Computed values

Formula	System	Functional	Remark	Thermodynamic charge transition level ε(+2/+1) referenced to the In0.5Al0.5As valence band maximum [eV]	Ec − E(+2/+1), In0.5Al0.5As [eV]	Thermodynamic charge transition level ε(+1/0) referenced to the In0.5Ga0.5As valence band maximum [eV]	Ec − E(+1/0), In0.5Ga0.5As [eV]	Thermodynamic charge transition level ε(+1/0) referenced to the In0.5Al0.5As valence band maximum [eV]	Ec − E(+1/0), In0.5Al0.5As [eV]
vacant As site close to the coherent, pseudomorphic In0.5Al0.5As/In0.5Ga0.5As(001) interface	3.7 angstroms inside the In0.5Ga0.5As from interface 1, at a site with 2 Ga and 2 In bonds	HSE06	one site in one model; one charge is only metastable; this method missed its lab check	-0.36	1.69	0.78	-0.27	1	0.33